{"formula": "o-hafnium oxide", "sg": "Pca21", "case": "Lu_Hf, charge +1, spin 1, about C1 symmetry, nucleus: Hf with 7 O at 2.05 to 2.21 Å, 2.16 Å from the atom with the most spin", "xc": "HSE06 hybrid DFT", "remark": "a lower, rearranged state exists; the electron may be partly the host's own; the isotropic part lacks core polarization", "¹⁷⁷Hf Fermi contact hyperfine interaction [MHz]": -10.7, "¹⁷⁷Hf anisotropic hyperfine parameter b (A∥ = a + 2b) [MHz]": 0.36}